DFT results

## Cs2CaH4 (I4/mmm)
OFR2 results
formation energy: -0.4 eV per atom

## GeSiN2O (Cm)
RPA@r2SCAN results
formation energy: -1.2 eV per atom

## ZrTi2S2Se4 (C2/m)
rVV10 results
formation energy: -1.3 eV per atom

## Ga5AlN6 (C222)
PET-OMat-S (machine-learned potential) results
formation energy: -0.7 eV per atom

## TaV3Rh4 (I4/mmm)
hybrid DFT (HSE06) results
formation energy: -0.5 eV per atom

## Zn7S2Te5 (R3m)
DFT (LDA) results
formation energy: -0.5 eV per atom

## Co2PdSi2 (P4/mbm)
GAM results
formation energy: -0.8 eV per atom

## Sr2Al3GaS4Se4 (Pm)
rev-vdW-DF2 results
remark: doubtful: it includes the strain energy of another functional's geometry
formation energy: -1.4 eV per atom